Computed values

[PET-OMat-S (machine-learned potential)] Ca-Mg-La compound CaMg4La5 in P4/mmm: ΔEf = -0.07 eV per atom
[PET-OMat-S (machine-learned potential)] gallium aluminum nitride Ga4Al3N7 in Cm: ΔEf = -0.91 eV per atom
[GGA-PBEsol] Zr-Ir-Cu compound ZrIrCu in Cmcm: ΔEf = -0.57 eV per atom
[HSE] Sc-Co-Cu compound Sc3CoCu2 in Cmmm: ΔEf = -0.34 eV per atom